formula, theory, "m*_DOS,e (HSE06) [m_0]", HSE06 conduction-band complexity factor, HSE06 electron effective mass along the lightest direction [m_0], largest principal electron effective mass (HSE06) [m_0], smallest HSE06 direct gap between the first and second conduction bands near the band edge [eV], assured Nv*K* for electrons (HSE06)
monoclinic CaGa2O4, DFT-HSE06, 0.38, 1, 0.37, 0.41, 1.7, 1